Computed values

gas-phase dissociative electron attachment e⁻ + GeMe2(NH2)2 → GeMe(NH2)2⁻ + CH3 / CCSD(T)//ωB97X-D3(BJ) (remark: not checked against measurements) / thermochemical threshold energy at 0 K: 1.96 eV
the gas-phase dissociative ionization e⁻ + RhMe2 → RhMe + CH3⁺ + 2 e⁻ / B2GP-PLYP-D3(BJ)//ωB97X-D3(BJ) (remark: not checked against measurements; a ground state's spin is unsure) / thermochemical threshold energy at 0 K: 12.16 eV
gas-phase ion-pair formation e⁻ + CoMe(CO)2 → CoMe(CO)⁻ + CO⁺ + e⁻ / B2GP-PLYP-D3(BJ)//ωB97X-D3(BJ) (remark: not checked against measurements) / thermochemical threshold energy at 0 K: 14.44 eV
reaction Sn(NH2)(g) + e⁻ → Sn⁺(g) + NH2(g) + 2e⁻ / ωB97M-V//ωB97X-D3(BJ) (remark: not checked against measurements) / thermochemical threshold energy at 0 K: 10.06 eV
the gas-phase dissociative ionization e⁻ + Ir(Me-amd)(C2H4) → Ir(Me-amd) + C2H4⁺ + 2 e⁻, Me-amd: N,N'-dimethylacetamidinato / ωB97M-V//ωB97X-D3(BJ) (remark: not checked against measurements) / thermochemical threshold energy at 0 K: 12.80 eV
gas-phase dissociative electron attachment e⁻ + Ru(EtCp)(dmpd) → Ru(dmpd) + EtCp⁻, dmpd: 2,4-dimethylpentadienyl / ωB97M-V//ωB97X-D3(BJ) (remark: not checked against measurements) / thermochemical threshold energy at 0 K: 3.72 eV
the gas-phase dissociative electron attachment e⁻ + BCl(NMe2)2 → B(NMe2)2 + Cl⁻ / B2GP-PLYP-D3(BJ)//ωB97X-D3(BJ) (remark: not checked against measurements) / thermochemical threshold energy at 0 K: 1.65 eV
dissociative attachment process e + SiF3Br → Br⁻ + SiF3 in the gas phase / r2SCAN-D4//ωB97X-D3(BJ) (remark: not checked against measurements) / thermochemical threshold energy at 0 K: 0.85 eV
dissociative attachment process e + CH2FCl → F⁻ + CH2Cl in the gas phase / CCSD(T)//ωB97X-D3(BJ) (remark: not checked against measurements) / thermochemical threshold energy at 0 K: 1.32 eV
dissociative attachment process e + RuClBr → Br⁻ + RuCl in the gas phase / CCSD(T)//ωB97X-D3(BJ) (remark: not checked against measurements) / thermochemical threshold energy at 0 K: 0.23 eV
the gas-phase ion-pair formation e⁻ + WF3Cl → WF3⁺ + Cl⁻ + e⁻ / ωB97M-V//ωB97X-D3(BJ) (remark: not checked against measurements; a ground state's spin is unsure; spin-contaminated) / thermochemical threshold energy at 0 K: 8.68 eV
the gas-phase dissociative ionization e⁻ + SiCpMe → SiMe + Cp⁺ + 2 e⁻ / CCSD(T)//ωB97X-D3(BJ) (remark: not checked against measurements) / thermochemical threshold energy at 0 K: 11.41 eV
dissociative attachment process e + NiOBr → Br⁻ + NiO in the gas phase / PBE0-D3(BJ)//ωB97X-D3(BJ) (remark: not checked against measurements) / thermochemical threshold energy at 0 K: -0.14 eV
gas-phase EI fragmentation pathway InCl(AsH3) + e⁻ → In(AsH3) + Cl⁺ + 2e⁻ / B2GP-PLYP-D3(BJ)//ωB97X-D3(BJ) (remark: not checked against measurements) / thermochemical threshold energy at 0 K: 17.38 eV
the gas-phase dissociative electron attachment e⁻ + Ti(NH2)4 → Ti(NH2)3 + NH2⁻ / r2SCAN-D4//ωB97X-D3(BJ) (remark: not checked against measurements) / thermochemical threshold energy at 0 K: 3.12 eV
dissociative attachment process e + CF2Cl → Cl⁻ + CF2 in the gas phase / PBE0-D3(BJ)//ωB97X-D3(BJ) (remark: not checked against measurements) / thermochemical threshold energy at 0 K: -1.13 eV
dissociative electron ionisation of an isolated C5F10O molecule into (CF3)2CFCO⁺, neutral CF3 and 2 outgoing electrons, parent molecule: perfluoro(3-methyl-2-butanone) / r2SCAN-D4//ωB97X-D3(BJ) / thermochemical threshold energy at 0 K: 11.73 eV
the gas-phase dissociative electron attachment e⁻ + Ta(vinyl)F4 → Ta(vinyl)F3 + F⁻ / B2GP-PLYP-D3(BJ)//ωB97X-D3(BJ) (remark: not checked against measurements) / thermochemical threshold energy at 0 K: 2.78 eV
gas-phase dissociative ionization e⁻ + Co(CO)(NO)(SMe2) → Co(NO)(SMe2)⁺ + CO + 2 e⁻ / PBE0-D3(BJ)//ωB97X-D3(BJ) (remark: not checked against measurements; a ground state's spin is unsure) / thermochemical threshold energy at 0 K: 7.69 eV
Cl atom elimination from POCl upon gas-phase electron capture to leave the PO⁻ anion / PBE0-D3(BJ)//ωB97X-D3(BJ) (remark: not checked against measurements) / thermochemical threshold energy at 0 K: 2.55 eV
dissociative electron attachment to gas-phase Zn(GeH3)Cl forming GeH3⁻ and ZnCl / CCSD(T)//ωB97X-D3(BJ) (remark: not checked against measurements) / thermochemical threshold energy at 0 K: 1.44 eV
gas-phase dissociative ionization e⁻ + PH2(OSiMe3) → PH(OSiMe3) + H⁺ + 2 e⁻ / B2GP-PLYP-D3(BJ)//ωB97X-D3(BJ) (remark: not checked against measurements) / thermochemical threshold energy at 0 K: 16.72 eV
gas-phase electron–CHFClBr collision process yielding the CFClBr⁺ fragment ion, a neutral H atom and 2 free electrons / r2SCAN-D4//ωB97X-D3(BJ) / thermochemical threshold energy at 0 K: 11.98 eV
gas-phase dissociative ionization e⁻ + IrMeCl2 → IrMeCl + Cl⁺ + 2 e⁻ / B2GP-PLYP-D3(BJ)//ωB97X-D3(BJ) (remark: not checked against measurements; a ground state's spin is unsure) / thermochemical threshold energy at 0 K: 16.49 eV